Simulation summary

Ir in Fm-3m, randomly placed Pd atoms on Ir sites, 12.0 per 100 lattice sites by r2SCAN on PBEsol geometries => rough share of the projected density of states at the Fermi level (on Ir) 89 %, rough share of the projected density of states at the Fermi level (on Pd) 11 %